Calculations on substitutional Mn on the Ti site in tetragonal strontium titanate [I4/mcm] (total magnetic moment 3 μB for q = 0 and 4 μB for q = -1) with hybrid DFT (HSE06) (remark: the carrier changes its orbital on the way; depends on the cell's size; may include a distortion of the host itself; such barriers missed their lab check, and real ones can be far lower) yield a Marcus capture barrier (electron capture at charge 0) of 0.00 eV, a classical capture barrier from the configuration-coordinate curves (hole capture at charge -1) of 0.16 eV and a Marcus capture barrier (hole capture at charge -1) of 0.10 eV.
With DFT (r2SCAN), we obtain for the complex formed by substitutional N on the O site and an O vacancy defect in rhombohedral perovskite lanthanum aluminate (q = +1) (remark: such values missed their lab check) an initial-state O 1s binding-energy shift from the perfect crystal (one atom 2.3 Å from the defect's centre) of 0.25 eV, an initial-state O 1s binding-energy shift from the perfect crystal (one atom 2.4 Å from the defect's centre) of 0.19 eV, an initial-state O 1s binding-energy shift from the perfect crystal (one atom 2.9 Å from the defect's centre, the lower in value of 2 sorts there) of 0.32 eV, an initial-state O 1s binding-energy shift from the perfect crystal (one atom 2.9 Å from the defect's centre, the higher in value of 2 sorts there) of 0.41 eV, an initial-state O 1s binding-energy shift from the perfect crystal (one atom 3.0 Å from the defect's centre) of -0.03 eV and an initial-state O 1s binding-energy shift from the perfect crystal (one atom 3.2 Å from the defect's centre) of 0.33 eV.
With binary-encounter-Bethe (BEB) theory on G0W0 levels//ωB97X-D3(BJ), we obtain for gaseous GeCl2(SMe2) (name: dichloro(dimethyl sulfide)germanium) (remark: this method missed its lab check) a peak total electron-impact ionization cross section of 21.2 Å².
With ωB97M-V//ωB97X-D3(BJ), we obtain for the gas-phase dissociation CoCp(CO)(NMe3)⁺ → CoCp(CO) + NMe3⁺ (remark: not checked against measurements) a dissociation energy at 0 K of 2.72 eV.
With r2SCAN ΔSCF on r2SCAN+rVV10 geometries, we obtain for a surface O atom (bonded to Ga, and to Cl of the adsorbate; 0.3 Å above the adsorbate-free surface's top heavy atom) beside reacted Cl2 (split into Cl (on O) and Cl (on Ga)) on bare β-Ga2O3 (010) surface (coverage 0.73 × 10¹⁴ cm⁻²) (remark: its lab check passed, but had no case like this; the surface is metastable, as it has a lower form; other products may be lower; less sure, as electrons probably drifted into a level that the hole pulls down) a core-level O 1s binding energy (from the vacuum level of the adsorbate-free surface, calibrated to one measured line) of 538.85 eV, a core-level O 1s binding-energy shift (relative to the substrate's own line) of 2.50 eV and a final-state (screening) part of the O 1s shift (relative to the substrate's own line) of -0.05 eV.
Calculations on substitutional Pb on the C site in Si2CN4 (silicon carbodiimide nitride) [Aea2] with DD-RSH-CAM yield a distance from the Pb atom to its nearest neighbour, N (charge -2) of 2.02 Å, a displacement of the Pb atom from the lattice site (charge -2) of 0.84 Å, a distance from the Pb atom to its nearest neighbour, N (charge -3) of 2.04 Å, a displacement of the Pb atom from the lattice site (charge -3) of 0.97 Å, a distance from the Pb atom to its nearest neighbour, N (charge -4) of 2.07 Å and a displacement of the Pb atom from the lattice site (charge -4) of 1.04 Å.
With PBEsol on HSE06 geometries, we obtain for the complex formed by substitutional Ga on the Si site and interstitial H in 4H-silicon carbide [P6_3mc] (4H polytype, charge -1, spin 1/2, on the quasi-cubic site of Si, about Cs symmetry, nucleus: Si with 4 C at 1.87 to 1.91 Å and 1 H at 1.95 Å, 1.95 Å from the atom with the most spin, mean of 2 alike) (remark: this charge is never the stable one) a net spin on the atom (in its Voronoi cell) of 0.019 electrons.
With transition-state theory with Eckart tunneling on r2SCAN-D4//ωB97X-D3(BJ), we obtain for the formation of B(CH2)(CH3)2 and CH4 from B(CH3)3 and CH3 via gas-phase abstraction a log10 of the rate constant in cm³ molecule⁻¹ s⁻¹ (100 °C, high-pressure limit) of -15.8, a log10 of the rate constant in cm³ molecule⁻¹ s⁻¹ (200 °C, high-pressure limit) of -15.2, a log10 of the rate constant in cm³ molecule⁻¹ s⁻¹ (300 °C, high-pressure limit) of -14.8 and a log10 of the rate constant in cm³ molecule⁻¹ s⁻¹ (400 °C, high-pressure limit) of -14.4.
Calculations on interstitial Mg in monoclinic HfO2 [P21/c] (charge +2, no free-carrier scattering, averaged over directions) with PBEsol (partly with r2SCAN force constants) + T-matrix and Boltzmann transport (remark: the same calculation in r2SCAN missed its lab check on dopants that give free carriers; the defect's scattering is probably a little low; the host's anharmonic force constants fit less well than usual) yield a lattice thermal conductivity at 300 K (1e17 defects/cm³) of 13.1 W/(m K), a lattice thermal conductivity at 300 K (1e18 defects/cm³) of 13.1 W/(m K), a lattice thermal conductivity at 300 K (1e19 defects/cm³) of 12.8 W/(m K), a lattice thermal conductivity at 300 K (1e20 defects/cm³) of 10.7 W/(m K) and a lattice thermal conductivity at 300 K (1e21 defects/cm³) of 5.91 W/(m K).
Calculations on gaseous YCl2(OEt) (name: dichloro(ethoxo)yttrium) with G0W0@ωB97X-D3(BJ)//ωB97X-D3(BJ) (remark: not checked against measurements) yield a binding energy of occupied level 1 (counted from the highest, with levels of like energy grouped) of 10.8 eV, a binding energy of occupied level 2 (counted from the highest, with levels of like energy grouped) of 11.4 eV, a binding energy of occupied level 3 (counted from the highest, with levels of like energy grouped) of 11.5 eV, a binding energy of occupied level 4 (counted from the highest, with levels of like energy grouped) of 12.0 eV, a binding energy of occupied level 5 (counted from the highest, with levels of like energy grouped) of 12.3 eV and a binding energy of occupied level 6 (counted from the highest, with levels of like energy grouped) of 13.8 eV.
With binary-encounter-Bethe (BEB) theory on G0W0 levels//ωB97X-D3(BJ), we obtain for gaseous PH2(tBu) (name: (tert-butyl)phosphine) (remark: not checked against measurements) a total electron-impact ionization cross section at 70 eV of 16.4 Å², a total electron-impact ionization cross section at 100 eV of 15.6 Å², a total electron-impact ionization cross section at 200 eV of 12.0 Å², a total electron-impact ionization cross section at 500 eV of 6.90 Å² and a total electron-impact ionization cross section at 1000 eV of 4.14 Å².
Calculations on polar orthorhombic (Pca21) ZrO2 with Sc on 3.12% of the cation sites and H on 1.56% of the anion sites (stress-free, one quasi-random Zr31ScO63H cell) with hybrid DFT (HSE06) (remark: not checked against measurements) yield a calculated band gap (counting any defect levels) of 5.49 eV.
Calculations on atomic H adsorbed on Ru/Si-terminated CsCl-type RuSi(110) precovered with 8.2 Cl per nm² (surface cell area 0.97 nm²) with rev-vdW-DF2 (remark: the surface itself rearranges; the layer rearranges into a lower form than its reference; the search may have missed a lower arrangement of the layer) yield a net Bader charge on the adsorbate of -0.20 e, a work function change on adsorption of -0.05 eV and a highest harmonic wavenumber of the adsorbate of 1811 cm-1.
Calculations on 3C-SiC (F-43m) with O on 3.12% of the Si sites (1.5×10²¹ cm⁻³) (periodic array of neutral dopants, at the undoped r2SCAN lattice, site symmetry mm2, no spin-orbit coupling) with TASK on r2SCAN geometries (remark: not checked against measurements) yield a share of the conduction band edge on O of 1.5 % and a spin splitting of the conduction band edge (minority minus majority) of -0.031 eV.
Calculations on an O atom (in C2HF3O2; bonded to H and C; donating an H bond to O) of reacted CF3COOH (turned into C3H4F3O2 (with CH3 from the slab, on Si)) on TMS-silylated amorphous SiO2 with 2.1 O-SiMe3 and 2.1 OH per nm² (coverage 0.69 × 10¹⁴ cm⁻²) with r2SCAN on r2SCAN+rVV10 geometries (remark: one small patch, and a learned potential made the glass; the surface is metastable, as it has a lower form; other products may be lower) yield a Bader charge of O (ground state) of -1.18 e, a Bader charge of O (with the core hole, counting its charge) of -0.73 e and an adsorbate's gain of Bader electrons with the core hole (which overstates the charge transfer) of 0.29.
With HSE06 ΔSCF on r2SCAN+rVV10 geometries, we obtain for a surface O atom (bonded to H and 3 La; 0.3 Å below the adsorbate-free surface's top heavy atom; one of 2 alike) beside reacted SiCl4 (split into Cl3Si (on O) and Cl (on La)) on (0001)-oriented hexagonal La2O3 with a hydroxylated surface carrying 10.0 OH sites per nm² (coverage 0.83 × 10¹⁴ cm⁻²) (remark: its lab check passed, but had no case like this; one of several forms of this termination; the surface is metastable, as it has a lower form; other products may be lower; a little less sure, as it converged slowly) a core-level O 1s binding energy (from the vacuum level of the adsorbate-free surface, calibrated to one measured line) of 534.13 eV.
With DFT (r2SCAN), we obtain for an In atom (neighbours O at 2.13, 2.15, 2.19 and 2.20 Å; H at 1.74 Å; nearest metal Zn at 3.15 Å; 1.74 Å from the defect) at an O vacancy holding two H (charge 0; as two H on metals; the missing O was bonded to 1 In and 2 Zn; nearest metals Zn at 2.0 Å, In at 2.1 Å, Zn at 2.3 Å, In at 3.4 Å and In at 3.4 Å) in non-crystalline In-Zn oxide of metal composition In:Zn = 2:1 (remark: not checked against measurements; a learned potential made the glass; with the core hole its sign may differ) an initial-state In 1s binding-energy shift (relative to its element's mean in the defect-free film) of 0.15 eV and an initial-state In 1s binding-energy shift (relative to the same atom without the defect) of 0.06 eV.
With PBEsol on r2SCAN+rVV10 geometries, we obtain for a freestanding ZrO2 membrane with (111) faces and 6 cation layers, derived from the monoclinic P21/c polymorph (bare, 1 Al_Zr + 1 H_i per 49 Å² cell, dopants in the second cation layer) (remark: the same calculation in r2SCAN+rVV10 missed its lab check) a segregation energy from the film's middle (negative if favorable) of -0.300 eV per Al.
With rev-vdW-DF2, we obtain for the band of the symmetric N-C stretch of CH3 bonded to N (one mode per cell) at the reacting site after the step SiMe3(NMe2) → SiMe3* + NMe2* on m-ZrO2(-111) surface without adsorbates (cell area 1.3 nm²) (remark: the product may have lower forms) a mean length of the stretching bonds of 1.477 Å.
Calculations on the transition state of the gas-phase protolysis Ru(Me-amd)2(CO)2 + HCOOH → Ru(Me-amd)(HCOO)(CO)2 + HMe-amd (singlet path; HMe-amd: N,N'-dimethylacetamidine, Me-amd: N,N'-dimethylacetamidinate) with ωB97X-D3(BJ) yield a magnitude of the imaginary frequency of 121 cm-1 and a total Hirshfeld charge on the first reactant's atoms of 0.43 e.
Calculations on the RuCl2(CO)3 + N2H4 → Ru(NH2NH)Cl(CO)3 + HCl TS (protolysis, gas phase) (singlet pathway, elementary step 2 of 2) with ωB97X-D3(BJ) yield a magnitude of the imaginary frequency of 230 cm-1 and a total Hirshfeld charge on the first reactant's atoms of -0.11 e.
With PBEsol ΔSCF on r2SCAN+rVV10 geometries, we obtain for a C atom (bonded to H and 2 C, and to Pd of the surface; one of 3 alike) of intact adsorbed pyridine on adsorbate-free Pd (111) facet (coverage 0.95 × 10¹⁴ cm⁻²) (remark: its lab check passed, but had no case like this) a core-level C 1s binding energy (from the Fermi level, calibrated to one measured line) of 284.29 eV.
Calculations on the reactant complex of the gas-phase ligand exchange MoHCp(CO)3 + Al(CH3)3 → MoH(CH3)(CO)3 + Al(CH3)2Cp (singlet spin state) with ωB97X-D3(BJ) yield a Mo-C distance (bond that the reaction breaks) of 2.30 Å, a Mo-C Mayer bond order (bond that the reaction breaks) of 2.13, a Al-C distance (bond that the reaction breaks) of 1.97 Å, a Al-C Mayer bond order (bond that the reaction breaks) of 1.06, a Mo-C distance (bond that the reaction forms) of 4.07 Å and a Mo-C Mayer bond order (bond that the reaction forms) of 0.00.
With rev-vdW-DF2, we obtain for the sublimation 1/2 Hf2(C8H14NO2)2(OiPr)6(s) → HfC17H35NO5(g) (C8H14NO2 has SMILES COCCN=C(C)C=C(C)[O-]) (hypothetical molecular crystal isostructural with the Zr analogue, space group P-1, 1 f.u. per primitive cell) (remark: this method missed its lab check on differences between like compounds) a change in zero-point energy on sublimation of -7.2 kJ/mol.
Calculations on the complex formed by substitutional Cl on the O site and substitutional Hf on the Al site in sapphire (alumina) (lowest formation energy configuration for each q) with DFT (r2SCAN) (remark: the supercell may bias an open shell's anisotropy; not checked against measurements) yield a lowest principal value of the elastic dipole (positive if it expands the crystal) (charge +1, Fermi level at the valence band top) of 27.4 eV, a middle principal value of the elastic dipole (positive if it expands the crystal) (charge +1, Fermi level at the valence band top) of 36.3 eV and a highest principal value of the elastic dipole (positive if it expands the crystal) (charge +1, Fermi level at the valence band top) of 41.9 eV.
Calculations on a metal-ferroelectric-metal stack of (001)-oriented P4mm PbTiO3 and Rh(001) electrodes at zero bias (16-cation-plane film, TiO2-terminated at the bottom and PbO-terminated at the top, Rh (fcc) strained to the film in-plane lattice, sharp interfaces, single domain) with RPBE on r2SCAN+rVV10 geometries (remark: not checked against measurements) yield an energy difference between the polarities (polarized up minus down) of -2.05 J/m².
With DFT (r2SCAN), we obtain for tetragonal MoSi2(110) ∥ α-quartz SiO2(0001) (O-terminated) coincidence interface with Mo on an Si site (antisite on an Si site, 1.8 Å from the interface, 1.59 nm²/antisite, 9:7 matched surface cells, rotated 19°, SiO2 strained by 4.4%/4%) (remark: not checked against measurements; an idealized interface, with no sites tried inside the SiO2; the partner has distorted) a segregation energy from a substitutional site in bulk MoSi2 (negative if bound) of -2.67 eV.
With RPBE//rev-vdW-DF2, we obtain for CF2C(O)CHC(CF3)O adsorbed on η2-CuAl(001) terminated by Al and Cu (axes b < c < a) (remark: the same calculation in rev-vdW-DF2 missed its lab check; some starts fell apart, so it may be short-lived) a formation energy (against H2O(g), CH4(g), HF(g) and H2(g)) of 9.36 eV.
Calculations on SiH2I adsorbed on Co/Si-terminated CoSi(100) precovered with 1.9 (EtCp) per nm² (surface cell area 1.56 nm²) with rev-vdW-DF2 yield a net Bader charge on the adsorbate of -0.05 e, a work function change on adsorption of 0.09 eV and a highest harmonic wavenumber of the adsorbate of 2133 cm-1.
With DFT (r2SCAN), we obtain for W substituting for Ru at the Σ5 (210)[001] symmetric tilt grain boundary in CsCl-type RuAl (substituting for Ru 0.5 Å from the boundary plane, one solute atom per 1.19 nm²) (remark: not checked against measurements) a segregation energy from a substitutional site in bulk RuAl (negative if bound) of -0.41 eV.
Calculations on vacancy-mediated migration of Ge in Ta2N (ditantalum nitride) [P-31m] (on the Ta sublattice, in a pair with one Ta vacancy) with DFT (r2SCAN) (remark: not checked against measurements) yield a solute-vacancy binding energy (positive if they attract) of 1.16 eV.
Calculations on O2* on hfac-precovered Rh(211) (1.7 hfac/nm²) (1.78 nm² cell, hfac: hexafluoroacetylacetonate) with optB88-vdW//rev-vdW-DF2 (remark: the same calculation in rev-vdW-DF2 missed its lab check on clean surfaces; an adsorbed state may be short-lived; it may split as it lands; the layer has a lower arrangement that the search missed; the search may have missed a lower arrangement of the layer; the clean surface's cell may differ in width) yield a change in adsorption energy from the clean surface (positive if weaker) of 0.18 eV.